Simulation summary

crystal, symmetry, system, theory, remark, work function [eV]
trigonal Pd2AgSn2 (10-10) surface, P-3m1, 11.8 Å thin film, r²SCAN, -, 4.6
Nb4AgSnC2, P-6m2, "(11-20) surface, 6.3 Å film", GGA-PBEsol, -, 3.7
LaPdSb2, -, "(100) film, about 9 Å thick, with Sn for the outermost Sb", HSE06, -, 3.6
triclinic Sc5SeS5 (0 1 0) surface, P-1, 10.9 Å thin film, GGA-PBEsol, -, 3.6
trigonal Ni2CuIn2 (10-10) surface, P-3m1, 7.1 Å thin film, GGA-PBEsol, -, 4.4
NbRu3Ge2, P4/mmm, "(110) surface, 8.5 Å film", rev-vdW-DF2, -, 4.7
Ta5Mo4Pt, P4/mmm, "(101) surface, 9.5 Å film", HSE06, -, 3.6
tetragonal V8Mo (1 0 1) surface, I4/mmm, 11.3 Å thin film, r²SCAN, -, 3.9
orthorhombic TiAl2 (0 1 0) surface, Pmmn, 3.7 Å thin film, r²SCAN, -, 3.8
cubic YbGa (1 1 0) surface, Pm-3m, 12.4 Å thin film, r2SCAN+D3(BJ), -, 3.4
SrCuBi, P63/mmc, "(11-20) surface, 6.9 Å film", GAM, -, 3.7
tetragonal RhPt (1 1 0) surface, I4_1/amd, 6.8 Å thin film, HSE06, -, 4.7
PtSe4, P21/c, "sheet, 2 layers", LDA, -, 5.1
hexagonal ZrTe2, P6_3mc, "2D sheet, 2-layer stack", SOGGA, doubtful: the result may have an error that comes from the set-up or the analysis, 4.9
Ta3Pt4, -, "(110)-oriented slab, roughly 7 Å in thickness, outermost Ta sites occupied by Nb", HSE06, -, 4.7
Au5Cu2, C2/c, "(001) surface, 10.8 Å film", GGA-PBEsol, "doubtful: the cells may differ in a second way, such as a distortion that only some of them made, so their differences needn't come from the stated change", 5.1
monoclinic NbMoS3Se, Pm, "2D sheet, 2-layer stack", HSE06+D3(BJ), doubtful, 6.1
La3Bi2Se, -, "(10-10)-oriented slab, thickness: approx. 12 Å, indexing: ordered cell", GGA-PBEsol, -, 3.2
monoclinic Y2Al3Si2 (0 0 1) surface, C2/m, 19.3 Å thin film, r2SCAN+SOC, -, 3.8
BaZnSn2, Cmcm, "(001) surface, 4.7 Å film", GGA-PBEsol, -, 3.7
Ag2SnSe3, -, "(010)-oriented slab, parent-cubic {110} orientation, thickness of about 13 Å, with replacement of the outermost selenium by tellurium", BEEF-vdW, -, 4.8
orthorhombic MgSn2Sb2 (1 0 0) surface, Cmc2_1, 7.1 Å thin film, HSE06, doubtful: this k-mesh is coarse for a metal, 4.4
tetragonal TaNbIn (1 0 0) surface, I4mm, 5.2 Å thin film, r2SCAN+rVV10+SOC, -, 3.6
orthorhombic Ti2IrRh (0 0 1) surface, Cmcm, 8.5 Å thin film, HSE06, -, 4.5